Calculated properties

Crystal, Symmetry, Theory, Vibrational Helmholtz free energy at 50 K [meV/atom], Vibrational Helmholtz free energy at 100 K [meV/atom], Vibrational Helmholtz free energy at 200 K [meV/atom], Vibrational Helmholtz free energy at 298 K [meV/atom], Vibrational Helmholtz free energy at 600 K [meV/atom], Vibrational Helmholtz free energy at 1000 K [meV/atom]
triclinic SrCaCoP2O8, P-1, r2SCAN+U, 83, 81, 72, 56, -25, -185